DFT results

Calculations on Ti4CrGe3 (I4/mcm) with PET-OMat-S (machine-learned potential) yield a C44 of 61.39 GPa, an isotropic Poisson ratio (VRH) of 0.263, a longitudinal wave velocity of the polycrystalline aggregate of 6.278 km s⁻¹, a S-wave velocity of the polycrystalline material of 3.559 km s⁻¹ and a Debye temperature ΘD from the average sound velocity of 475.7 K.